RPBE ΔSCF on r²SCAN+rVV10 geometries run on clean W(110), surface W atom (bonded to 10 W, and to F of the adsorbate; level with the adsorbate-free surface's top heavy atom; one of 2 alike) beside reacted hexafluorobutadiene (split into 3 × F (on W) and C4F3 (on W)), adsorbate coverage of 0.88 per nm² (remark: its lab check passed, but had no case like this; other products may be lower) finished: E_B(W 4f7/2) (E_F = 0, calibrated to one experimental line) = 31.35 eV, W 4f7/2 core-level shift with respect to the substrate line = -0.04 eV